{"compound": "61.5Ga₂O₃·16.5In₂O₃·16.5ZnO·5.5Al₂O₃ glass", "method": "r2SCAN+rVV10", "remark": "a learned potential made the glass", "optical relative permittivity ε_opt": 3.71, "static permittivity ε_s": 12.2}
{"compound": "57Bi₂O₃·29.9Al₂O₃·13.1GeO₂ glass", "method": "r2SCAN+rVV10", "remark": "a learned potential made the glass", "optical relative permittivity ε_opt": 4.36, "static permittivity ε_s": 20.6}
{"compound": "amorphous In73Zn27 oxide", "method": "r2SCAN+rVV10", "remark": "a learned potential made the glass", "optical relative permittivity ε_opt": 4.51, "static permittivity ε_s": 15.5}
{"compound": "57ZrO₂·43MgO glass", "method": "r2SCAN+rVV10", "remark": "a learned potential made the glass", "optical relative permittivity ε_opt": 3.99, "static permittivity ε_s": 19.1}